Calculated properties

With HSE, we obtain for interstitial vanadium in zinc-blende SiGe (atomically ordered alloy, global-minimum geometry for each charge state q) (remark: the spin is unsure; a charge isn't stable at this strain; not checked against measurements) a change in defect formation energy at -2% biaxial strain in the (001) plane, most favorable orientation, charge state 0 of 21 meV, a change in defect formation energy at +2% biaxial strain in the (001) plane, most favorable orientation, charge state 0 of -73 meV and a change in defect formation energy at +1% strain under uniaxial stress along [110] for charge state 0, most favorable orientation of -25 meV.
Calculations on Mg on Ga's site next to interstitial H in zinc-blende GaP (space group F-43m) (in its lowest form at each charge) with HSE (remark: it may have changed its form; not checked against measurements) yield a change in defect formation energy at -2% biaxial strain in the (001) plane, most favorable orientation, charge state 0 of 126 meV, a change in defect formation energy at +2% biaxial strain in the (001) plane, most favorable orientation, charge state 0 of -221 meV and a change in defect formation energy at -1% strain under uniaxial stress along [110] for charge state 0, most favorable orientation of 21 meV.